DFT results

When copper–niobium alloy (Nb content: 0.17%, grain size: 60 nm, boundary type: Σ5(310)) is calculated with PBE, the self-diffusion activation energy in the solute-covered boundary is 1.41 eV and the E_segr is -1.40 eV.
We ran PBE saddle and defect formation energies on aluminum–yttrium alloy (Y content: 0.09%, grain size: 120 nm, boundary type: Σ5(310)) and found that its self-diffusion activation energy in the solute-covered boundary is 1.05 eV.
We ran PBE on Cu with 0.15% Y, 90 nm grains and Σ5(310) boundaries and found that its self-diffusion activation energy in the solute-covered boundary is 0.986 eV and its E_segr is -2.18 eV.
We ran PBE on Cu(0.15% In) alloy with 33 nm grains separated by Σ5(100) twist boundaries and found that its self-diffusion activation energy in the solute-covered boundary is 1.04 eV and its E_segr is -0.752 eV.
When copper–zirconium alloy (Zr content: 0.12%, grain size: 130 nm, boundary type: Σ5(310)) is calculated with PBE, the self-diffusion activation energy in the solute-covered boundary is 1.36 eV and the E_segr is -1.80 eV.
When copper–zirconium alloy (Zr content: 0.23%, grain size: 60 nm, boundary type: Σ5(310)) is calculated with VASP (PBEsol) with Borisov's relation, the self-diffusion activation energy in the solute-covered boundary is 1.60 eV, the solute content of the grain interiors is 0.042 at%, the E_segr is -1.75 eV and the log₁₀(τ/h) is 6.43.
When copper–zirconium alloy (Zr content: 0.14%, grain size: 120 nm, boundary type: Σ5(310)) is calculated with PBE, the self-diffusion activation energy in the solute-covered boundary is 1.36 eV and the E_segr is -1.80 eV.
When Cu with 0.185% Zr, 75 nm grains and Σ5(310) boundaries is calculated with our DFT code (PBE) with saddles, the self-diffusion activation energy in the solute-covered boundary is 1.35 eV, the solute content of the grain interiors is 0.032 at%, the E_segr is -1.63 eV and the log₁₀(τ/h) is 6.35.
We ran VASP (PBEsol) with Borisov's relation on copper–niobium alloy (Nb content: 0.15%, grain size: 120 nm, boundary type: Σ5(310)) and found that its self-diffusion activation energy in the solute-covered boundary is 1.36 eV, its solute content of the grain interiors is 0.056 at%, its E_segr is -1.38 eV and its log₁₀(τ/h) is 5.29.
When aluminum–nickel alloy (Ni content: 0.155%, grain size: 120 nm, boundary type: Σ5(310)) is calculated with VASP (PBEsol) with Borisov's relation, the self-diffusion activation energy in the solute-covered boundary is 1.01 eV, the solute content of the grain interiors is 0.049 at%, the E_segr is -0.881 eV and the log₁₀(τ/h) is 2.24.
When Cu(0.09% Ta) alloy with 200 nm grains separated by Σ5(100) twist boundaries is calculated with our DFT code (PBE) with saddles, the self-diffusion activation energy in the solute-covered boundary is 1.18 eV, the solute content of the grain interiors is 0.057 at%, the E_segr is -0.570 eV and the log₁₀(τ/h) is 4.10.
We ran PBE saddle and defect formation energies on Al with 0.24% Mg, 60 nm grains and Σ5(310) boundaries and found that its self-diffusion activation energy in the solute-covered boundary is 0.882 eV.